compound  space group  system  theory  result
Hf2PtSe4Te2  -  neutral Te vacancy (next to 3 Hf) in a sheet, 27-atom cell  HSE06  height between the outermost atoms 3.607 Å; mean outward shift of the defect site's first shell of neighbours 0.342 Å; largest shift of a host atom 0.654 Å
Sc2Pd2Pt2Zn3  Cm  -  PET-OMat-S (machine-learned potential)  volume 16.0 Å³ per atom
AsBaCaCdP  Cmc21, No. 36  (100) surface, 8.7 Å film  HSEsol  ionization energy 4.04 eV
kesterite copper zinc tin selenide  I-4, No. 82  Ge-on-Sn substitution, 1 in 4  PBEsol  substitution energy 0.25 eV